First-principles data

Ti2SrBaO6 in Fm-3m / DFT-PBEsol (remark: doubtful) / reciprocal of the direction-averaged inverse hole effective mass 1.126 m0
BiSbSe3 in Cc / WC (remark: doubtful: the gap is so narrow that the bands may be inverted) / reciprocal of the direction-averaged inverse hole effective mass 0.517 m0
WZrLi2O6 in R3 / DFT-PBE / reciprocal of the direction-averaged inverse hole effective mass 2.241 m0
YScLi2S4 in C2/m / MS2 / reciprocal of the direction-averaged inverse hole effective mass 0.839 m0
anti-CdCl2-type Cs2O in R-3m, -2.25% equibiaxial strain in (0001), other strain components zero / DFT-PBEsol / reciprocal of the direction-averaged inverse hole effective mass 2.027 m0 / strain energy Es 3.946 meV atom⁻¹ / average in-plane normal stress (+ tensile, − compressive) -0.775 GPa
Ti2HfBa3O9 in Pmm2, +1.6% (001) biaxial strain / DFT (r2SCAN) (remark: doubtful) / reciprocal of the direction-averaged inverse hole effective mass 1.293 m0 / strain energy Es 6.749 meV atom⁻¹
AgYSTe in Pmm2, -2% (001) biaxial strain / GLLB-SC / reciprocal of the direction-averaged inverse hole effective mass 0.613 m0
ScIn2AlO6 in R3 / DFT-PBE (remark: doubtful) / reciprocal of the direction-averaged inverse hole effective mass 2.286 m0
InGaSe2 in P3m1, +1.5% biaxial strain in the (0001) plane / GLLB-SC / reciprocal of the direction-averaged inverse hole effective mass 0.241 m0
Ga2InP3 in P3m1 / DFT-PBEsol / reciprocal of the direction-averaged inverse hole effective mass 0.196 m0
HgSO4 in F-43m, under 8 GPa pressure / DFT-PBE / reciprocal of the direction-averaged inverse hole effective mass 4.553 m0
ZrSnPb2O6 in P4/mmm / DFT-PBEsol (remark: doubtful) / reciprocal of the direction-averaged inverse hole effective mass 1.624 m0
TaAlO4 in C2/m, -3.6% (001) biaxial strain / DFT-PBEsol (remark: doubtful) / reciprocal of the direction-averaged inverse hole effective mass 2.432 m0 / strain energy Es 42.22 meV atom⁻¹
V2Tl4O7 in P-3m1, -1% uniaxial deformation along [1-100] / DFT (r2SCAN) / reciprocal of the direction-averaged inverse hole effective mass 0.718 m0
ScGe2SbTe5 in P3m1 / DFT (LDA) (remark: doubtful: the gap is so narrow that the bands may be inverted) / reciprocal of the direction-averaged inverse hole effective mass 0.086 m0
SnTiSr2O6 in I4/m, -4.5% equibiaxial strain in (100), other strain components zero / DFT-PBEsol (remark: doubtful) / reciprocal of the direction-averaged inverse hole effective mass 1.650 m0
Mg2Zn2S3Se in P3m1, +2.4% biaxial strain in the (10-10) plane, other dimensions held / revPBE+SOC / reciprocal of the direction-averaged inverse hole effective mass 0.600 m0
AlSc4N5 in C2/m / optB88-vdW (remark: doubtful: the gap is so narrow that the bands may be inverted) / reciprocal of the direction-averaged inverse hole effective mass 0.392 m0
InScO3 in R32, +2% equibiaxial strain in (0001), other strain components zero / DFT-PBE (remark: doubtful) / reciprocal of the direction-averaged inverse hole effective mass 1.586 m0
Cu2CsI3 in Cmcm / GLLB-SC / reciprocal of the direction-averaged inverse hole effective mass 0.857 m0
V2Sn3O8, two-dimensional (2D) nanosheet / DFT-PBE / reciprocal of the direction-averaged inverse hole effective mass 1.375 m0
vacancy-ordered double perovskite Rb2PdCl6 in Fm-3m / revPBE (remark: doubtful) / reciprocal of the direction-averaged inverse hole effective mass 1.937 m0
SnK2GeCl6 in Pm, +1.5% equibiaxial strain in (100), other strain components zero / LAK (remark: doubtful) / reciprocal of the direction-averaged inverse hole effective mass 0.917 m0
Al2Ga4P3As3 in P1, -2% uniaxial strain along [010] / DFT (r2SCAN) / reciprocal of the direction-averaged inverse hole effective mass 0.231 m0 / strain energy Es 3.540 meV atom⁻¹ / uniaxial stress (+ tensile, − compressive) -2.639 GPa